Computed values

Within r2SCAN+rVV10, the reaction O-Hf(NEtMe)3* + H2O → O-Hf(NEtMe)2(OH)* + HNEtMe (co-reactant's ligand exchange; following O-H* + Hf(NEtMe)4 → O-Hf(NEtMe)3* + HNEtMe; the grafted Hf is bonded to one O and one OH of the surface) on hydroxylated hexagonal-phase La2O3 (0001) (OH coverage = 10.0 nm⁻²) (surface supercell of 1.20 nm²) is found to have a length of the newly formed Hf-O bond in the product of 2.08 Å. The reaction O-H* + Hf(OMe)4 → O-Hf(OMe)3* + MeOH (first ligand exchange) on hydroxylated m-HfO2(-111) with 2.3 terminal and 2.3 bridging OH groups per nm² (surface supercell of 1.31 nm²) was studied in r2SCAN+rVV10, where its length of the newly formed Hf-O bond in the product equals 2.07 Å. The reaction O-H* + HfCp2Me2 → O-Hf(C5H5)2Me* + CH4 (HfCp2Me2 = bis(cyclopentadienyl)dimethylhafnium) on amorphous TiO2 with 4.1 OH/nm² (supercell area of 1.46 nm²) was studied in r2SCAN+rVV10 (remark: one patch of a glass that a learned potential made), where its Hf–O bond length of the newly formed bond in the product equals 1.99 Å.